Simulation summary

an ordered CuIn<sub>0.5</sub>Al<sub>0.5</sub>O<sub>2</sub>(10-10) slab (space group P-3m1) (thickness t = 10.6 Å) was studied in MACE-MPA-0+D3(BJ) (machine-learned potential), where its surface energy σ equals 0.77 J/m2.
The neutral O vacancy in thorium oxide selenide (space group P4/nmm) (24-atom supercell, referenced to the pure elements) was studied in DFT (LDA) (remark: doubtful: it includes the strain energy of another functional's geometry), where its formation energy E<sub>f</sub> equals 6.70 eV.